Simulation summary

Sn-substituted perovskite BaZrO₃ (4 Sn on Zr sites per 8 formula units), one special quasirandom structure, stress-free geometry, space group P2/m, pseudocubic a ≤ b ≤ c, mechanically clamped single domain at 0 K | DFT (PBEsol) (remark: the same calculation in r2SCAN+rVV10 missed its lab check; its symmetry isn't settled) | mean zero-frequency dielectric permittivity ε(0) 31.6 | static dielectric constant ε0 in the a direction 31.4 | static κ along the b axis 32.2 | static permittivity εc 31.1